Computed values

rhombohedral GeLa8S3Te4 (R-3m), neutral La vacancy (VLa) (next to 3 S and 3 Te), 32-atom cell, μi = μi(pure element); BEEF-vdW (remark: doubtful: it includes the strain energy of another functional's geometry); formation energy E_f: 2.0 eV
rhombohedral AcHO (R-3m), neutral Ac vacancy (VAc), 24-atom host supercell; HSE06; calculated width of the largest electronic gap close to EF: 3.667 eV; calculated energy separation between the highest filled and lowest empty states: 0.084 eV; M_tot per cell: 3 μ_B; highest spin magnetic moment among all atomic sites: 0.486 μ_B
FrCuAs (C2/m); r2SCAN; electronic density of states near the Fermi level (within about 0.2 eV): 0.624 states/eV per atom
Zr8Ga4BC3 (R-3m); PBEsol; formation energy: -0.7 eV/atom